Simulation summary

## silicon-rich hydrogenated amorphous silicon nitride (SiN:H) with 13% H (modelled as Si52N56H16), reaction Si-H + NH3 → Si-NH2 + H2 of one molecule with one Si-H bond, at one 1.49 Å bond picked for a low transition state, with the attacked Si bonded to 2 H and 2 N, and the leaving H to 1 Si
r²SCAN on r²SCAN+rVV10 geometries results
remark: barely checked against measurements; the glass is a bond-switching model; other bonds change too; probably about 0.2 eV too low, to judge by coupled cluster on molecules
TS energy (relative to the isolated molecule and bare glass): 1.03 eV
ΔE‡ relative to the molecule's lowest minimum beside the bond: 1.00 eV

## silicon(IV) oxide, recoiling O atom, α-quartz structure, bonded to 2 Si, 180-atom cell at 0 K, kicked about 3° off [10-10], 28° from pointing at a bonded neighbour, on a line that passes 0.8 Å from the Si atom 1.4 Å ahead, one trajectory after a recoil of 35.7 eV
r2SCAN results
remark: not checked against measurements
highest potential energy of any trajectory frame, referenced to the ideal crystal: 25.64 eV